Calculated properties

Formula  Case  Theory  Remark  Result
amorphous In-Ga-Zn oxide (In:Ga:Zn = 1:3:2)  hydroxyl's O at interstitial H (charge +1)  LAK with a full core hole on r2SCAN geometries  such values missed their lab check; a learned potential made the glass  onset of the O K-edge absorption (where the cross-section reaches 0.25 Mb, with 1 eV broadening, calibrated to ZnO's measured peak, mean over 16 sites) 533.59 eV; onset of the O K-edge absorption (where the cross-section reaches 0.25 Mb, with 1 eV broadening, calibrated to ZnO's measured peak, lowest of 16 sites) 533.10 eV; onset of the O K-edge absorption (where the cross-section reaches 0.25 Mb, with 1 eV broadening, calibrated to ZnO's measured peak, highest of 16 sites) 534.34 eV; scatter (1σ) of the onset of the O K-edge absorption (over 16 sites) 0.42 eV; centroid of the O K-edge absorption (over 528 to 548 eV, with 1 eV broadening, calibrated to ZnO's measured peak, mean over 16 sites) 539.42 eV; centroid of the O K-edge absorption (over 528 to 548 eV, with 1 eV broadening, calibrated to ZnO's measured peak, lowest of 16 sites) 539.04 eV
amorphous InGaZnO4 of low density (4.75 g/cm³)  O atom (neighbours Zn at 1.96 Å (which has 4 O), In at 2.11 Å (5 O), In at 2.13 Å (5 O), Zn at 2.32 Å (4 O)), defect-free, quenched sample 3, 1 eV broadening, energy scale calibrated to ZnO's measured peak  r2SCAN with a full core hole  such values missed their lab check; a learned potential made the glass  onset of the O K-edge absorption (where the cross-section reaches 0.25 Mb) 531.61 eV; centroid of the O K-edge absorption (over 528 to 548 eV) 538.19 eV; peak energy of the O K-edge absorption (1st of 2 peaks) 534.5 eV; peak energy of the O K-edge absorption (2nd of 2 peaks) 545.2 eV